First-principles data

formula & space group & functional & density-of-states mass of the electrons [mₑ] & electron mass in the lightest direction [mₑ] & electron mass in the heaviest direction [mₑ] & electrons' distance to the next band at their edge [eV] & density-of-states mass of the holes [mₑ] & hole mass in the lightest direction [mₑ] \\
\hline
Li$_{2}$Be$_{2}$SiTe$_{5}$ & Imm2, #44 & r2SCAN meta-GGA & 2.09 & 0.13 & 16.16 & 1.84 & 1.03 & 0.23 \\